DFT results

We ran PBEsol on Ca2MgTe2S in Immm (remark: doubtful) and found that its effective mass of electrons is 0.41 mₑ.
We ran PBEsol on Pd₅SiP in P4/mmm, tetragonal and found that its density of states within about 0.2 eV of the Fermi energy is 0.439 states/eV per atom, its isotropic shear modulus μ (Hill approximation) is 57.72 GPa, its Young's modulus E in the Hill approximation is 158.1 GPa, its stiffness matrix element C11 is 261.0 GPa, its stiffness matrix element C12 is 195.6 GPa and its stiffness matrix element C13 is 156.0 GPa.